Formula; Symmetry; Case; Theory; Remark; Result
CdI6Pb2; P-31m; nanosheet, thickness of 2 layers; HSE12; -; electron affinity (EA) 3.4 eV
S3SeTe2Zn6; P1; chlorine replacing sulfur (Cl(S)) (site 1 of 3), 1 out of 6; DFT-PBEsol; -; ΔE_sub 1.2 eV
Al7Ti3(110) surface; C2/m; 7.5 Å slab; DFT-PBEsol; -; E_vac − EF 4.1 eV
InTiZr2; P4/mmm; -; DFT-r2SCAN; -; DOS near EF (about ±0.4 eV) 1.044 states/eV per atom
As3SnZn2; Cc; -; DFT (LDA); doubtful: it includes the strain energy of another functional's geometry; formation energy per atom -0.1 eV/atom
HfTi2Ru6Fe3C3; C2/m; -; vdW-DF2; -; DOS near EF (about ±0.4 eV) 0.486 states/eV per atom
In3Pd7(010) surface; C2/m; 8.2 Å slab; r²SCAN+SOC; -; calculated Eg 0.0 eV
TlSe-type In0.5Ga0.5Te; I4/mcm; yttrium replacing indium (Y(In)), 1 out of 8; DFT-HSE06; -; "calculated largest Eg near the Fermi energy 0.283 eV; calculated electronic gap between occupied and empty levels 0.000 eV"
AgGaO2; Pna21; (010) surface, 3.5 Å film; EV93; -; electron affinity (EA) 4.1 eV
BeHg2Te3; Cmc21; -; r²SCAN+rVV10; -; conduction-band effective mass 0.07 m_e
Ga2MnS2Se2; P1; -; vdW-DF2; -; largest on-site spin moment 4.202 μ_B
MgZrTiO5; Cmc21; N substituting for O (site 5 of 5), 5% N; GW (G0W0@r²SCAN); -; "calculated largest Eg near the Fermi energy 2.536 eV; calculated electronic gap between occupied and empty levels 2.536 eV"
AsSc4Se4(110) surface; I4/m; 12.0 Å slab; DFT-r2SCAN; -; E_vac − EF 3.8 eV
Ag2In2STe3; C2; -; DFT-HSE06; -; "calculated largest Eg near the Fermi energy 1.042 eV; calculated electronic gap between occupied and empty levels 1.042 eV"
ordered ZrIn0.5Al0.5; I-4m2; -; PET-OMat-S (machine-learned potential); without LO-TO splitting; highest Γ-point phonon frequency 259 cm-1
sudovikovite (platinum diselenide); -; zirconium replacing platinum (Zr(Pt)), 1 out of 9; DFT-HSE06; -; DOS near EF (about ±0.4 eV) 0.125 states/eV per atom
FeSc3Si3; C2/m; cobalt replacing iron (Co(Fe)), 1 out of 6; r²SCAN+rVV10; -; ΔE_sub -0.7 eV
CGe7; Pmm2; phosphorus replacing germanium (P(Ge)) (site 2 of 5), 3.57% P substitution; DFT-r2SCAN; -; "cell parameter a 3.849 Å; b lattice parameter 7.643 Å; c-axis lattice parameter 5.344 Å; average distance from the dopant site to its nearest neighbor 1.863 Å; relative variation of the volume per atom -0.488 %"
GeMgP4SiZn; I-4; -; DFT-r2SCAN; -; "arithmetic mean of the Voigt and Reuss shear moduli 44.59 GPa; Young's modulus (Voigt–Reuss–Hill average) 113.2 GPa; C11 124.4 GPa; C12 57.54 GPa; C13 63.41 GPa; C33 117.5 GPa"
S2Sb4SeTe3; Cm; nanosheet, thickness of 2 layers; PBEsol+D3(BJ); doubtful; electron affinity (EA) 5.8 eV
Al3N4Ti; I4/mmm; lead replacing titanium (Pb(Ti)), 12.5% Pb substitution; DFT-PBEsol; -; DOS near EF (about ±0.4 eV) 0.293 states/eV per atom
Ta3W8Zr; P3m1; -; DFT-r2SCAN; -; formation energy per atom 0.0 eV/atom
As3Ca2Rh4Ti; P-4m2; phosphorus replacing arsenic (P(As)) (4-fold site), 1 out of 9; rev-vdW-DF2; -; DOS near EF (about ±0.4 eV) 0.606 states/eV per atom
Ni2Ti; P63/mmc; aluminum replacing nickel (Al(Ni)) (site 1 of 2), 1 out of 24; DFT-HSE06; -; DOS near EF (about ±0.4 eV) 0.732 states/eV per atom
CuIrLa2Mg4; Amm2; neutral interstitial oxygen atom (O(i)), periodic cell with 24 atoms; vdW-DF-cx; -; DOS near EF (about ±0.4 eV) 0.575 states/eV per atom
La2O6SnSr(001) surface; P21/c; 12.0 Å slab; N12-SX; -; VBM depth below vacuum 5.7 eV
Ca2CuFeO3S; -; (100)-oriented slab, roughly 8 Å in thickness, outermost Fe sites occupied by Co; DFT-PBEsol; doubtful; DOS near EF (about ±0.2 eV) 0.363 states/eV per atom
Sr3PtAlIn2Sn2; Amm2; -; MACE-MPA-0 (machine-learned potential); -; V/N 27 Å^3/atom
Mg3Pb5S7Se; Cm; neutral missing sulfur atom (v(S)) (site 4 of 7), periodic cell with 48 atoms; DFT-r2SCAN; -; calculated electronic gap between occupied and empty levels 0.000 eV
Cd5Te6Zn; R3; selenium replacing tellurium (Se(Te)) (site 3 of 4), 1 out of 12; MACE-MPA-0+D3(BJ) (machine-learned potential); -; ΔE_sub -0.5 eV
CoGeNiZn; F-43m; -; MACE-MPA-0 (machine-learned potential); -; formation energy per atom -0.2 eV/atom
BiTaO4 (bismuth tantalate); Pnc2; neutral missing tantalum atom (v(Ta)), relative to the pure elements, supercell of 24 atoms; DFT-HSE06; doubtful: it includes the strain energy of another functional's geometry; ΔEf 15.5 eV